According to ωB97M-V//r²SCAN+rVV10, the reaction Ge2H6 → GeH2(GeH3)* + H* on amorphous HfO2 with 6.7 OH per nm² (1.19 nm² cell) (remark: r2SCAN+rVV10 missed its lab check on barriers; one patch of a glass that a learned potential made; other bonds change too) has a reaction barrier from the adsorbed state of 1.53 eV and a ΔE‡ relative to the separated reactants of 0.85 eV.